Computed values

Formula; Space group; Functional; Shear modulus μ [GPa]; Young's modulus [GPa]
SnGe3Si4; I-42m, tetragonal; r2SCAN; 57; 137
B5CN4; I-4, tetragonal; PBEsol; 295; 695
Sc2HfAu3; P21/m, monoclinic; r2SCAN; 37; 102
sodium indate (NaInO2); R-3m, rhombohedral; r2SCAN; 64; 159
AgCuP2S2; P31, trigonal; r2SCAN; 32; 85
BeAl2SiN4; I-4, tetragonal; r2SCAN; 152; 372
strontium metatantalate (SrTa2O6); P-31m, trigonal; r2SCAN; 47; 123
KPS2; Cc, monoclinic; r2SCAN+rVV10; 10; 26
CoTi2NbS6; R-3, rhombohedral; r2SCAN; 54; 128
Li3TaTe4; P-43m; r2SCAN+rVV10; 4; 11
ZnTi2N3; R3m; r2SCAN; 107; 279
LaIr4Ge3P9; R3; r2SCAN; 121; 293